Ni6SiGa (space group P4/mmm) by HISS => calculated VBM–CBM gap 0.00 eV
CdPbF6 (space group R-3), +3% biaxial strain in the (0001) plane, other dimensions held by DFT-HSE06 (remark: doubtful: it relaxed to a cell whose proportions differ from the given one's by over 8%; without LO-TO splitting) => top zone-centre optical mode 575 cm-1
Li2BaCaAs2 (space group P-3m1, #164) by MS1 => calculated VBM–CBM gap 1.04 eV
CSi9 (space group R3m, #160) by PET-MAD-S 1.6 (machine-learned potential) => modulus of rigidity (Hill average) 60.62 GPa, polycrystalline Young's modulus (Hill) 151.1 GPa, single-crystal elastic constant C11 172.7 GPa, single-crystal elastic constant C12 58.70 GPa, single-crystal elastic constant C13 51.39 GPa, single-crystal elastic constant C33 228.0 GPa
In4Se5S (space group Cm), -1.2% uniaxial strain along [010] by PET-OMat-S+D3(BJ) (machine-learned potential) => mean atomic volume 24.9 Å3/atom
ordered Fe3Sn0.5Ge0.5 (space group P4/mmm, #123) by BEEF-vdW => ΔH_f 0.01 eV per atom
VTlF3 (space group Pm-3m, #221) by mTASK => electron band mass 0.51 m₀
ordered Ge0.5Si0.5C (space group P-6m2, #187), +0.5% strain applied along the [11-20] axis by LMBJ => calculated E_g^dir 2.292 eV
LiInRuH6 (space group P312) by TASK => electron band mass 0.56 m₀
Ca3NbN3 (space group Cmcm, #63) by DFT-PBEsol (remark: without LO-TO splitting) => top zone-centre optical mode 770 cm-1
KCu3S2 (space group P-3m1, #164) by HLE16 => directionally averaged hole effective mass (harmonic mean) 1.087 m₀
Cd2Zn4S3Se3 (space group P3m1, #156) by DFT-PBEsol => lowest q = 0 optical phonon frequency ν_opt (minus sign if imaginary) 27.27 cm-1
Al3N2Sb (space group P3m1, #156) by DFT-PBEsol => calculated VBM–CBM gap 0.00 eV
Ta3Cu2Al3 (space group P3m1, #156) by DFT-PBEsol => resistivity ρ at 300 K 83.0 μΩ cm
Mo2VRh (space group P4/mmm) by DFT-HSE06 (remark: doubtful: it includes the strain energy of another functional's geometry) => ΔH_f -0.01 eV per atom
SrCaBiSbO6 (space group R3, #146) by DFT-r2SCAN => ΔH_f -2.22 eV per atom